First-principles data

When hexagonal PdY8 (space group P-62m, no. 189) ((0001) plane strained biaxially by -1.6%) is calculated with LDA, the mean density of states in a window of roughly ±0.2 eV centred on E_F is 1.282 states/eV per atom.
We ran PET-OMat-S (machine-learned potential) on InSb3Se2Te4 (space group Imm2) and found that its lowest zone-center optical phonon frequency (negative if imaginary) is -72.07 cm^-1.
When MgAsP (space group C222) (+0.75% shear strain between [001] and [010]) is calculated with HSE06, the E_onset (α = 10 μm⁻¹) is 2.812 eV, the 589 nm reflectivity is 28.33 %, the refractive index at 589 nm is 3.273, the k at 589 nm is 0.088, the refractive index at 193 nm is 1.948 and the k at 193 nm is 2.338.
When tetragonal Al5Ni3PtIr (space group P4mm, no. 99) (+2.4% (001) biaxial strain, out-of-plane dimension fixed) is calculated with BLYP, the mean density of states in a window of roughly ±0.2 eV centred on E_F is 0.354 states/eV per atom.
We ran PBEsol on orthorhombic Ga5InN3As3 (space group Pmm2, no. 25) and found that its volume per atom is 17 Å³ per atom.
We ran BEEF-vdW on monoclinic Ca3Sr3SeTeS4 (space group C2, no. 5) and found that its volume per atom is 28 Å³ per atom.
We ran r2SCAN on V6CrRu (space group Cmmm) (at 20 GPa) and found that its mean density of states in a window of roughly ±0.2 eV centred on E_F is 0.943 states/eV per atom.
We ran PBEsol on BaCaAl4Se4Te4 (space group C222) (+0.75% uniaxial strain along [010]) and found that its average electron effective mass is 0.39 m_0.